DFT results

At the r2SCAN level, a (100) slab of AlAs$_2$B in P$\bar{4}$m2, No. 115 (16.4 Å thick layer) shows an average nearest-neighbor distance of 2.217 Å, a slab thickness d between the centres of the outermost atoms of 15.67 Å and a shortest interatomic distance of 2.007 Å.
At the SevenNet-l3i5 (machine-learned potential) level, a neutral V$_{Sn}$ center (site 1 of 2) in AuSbSn$_2$ in R3m, No. 160 (28-site supercell, all Δμ = 0 relative to the elemental phases) shows a formation enthalpy of 0.45 eV.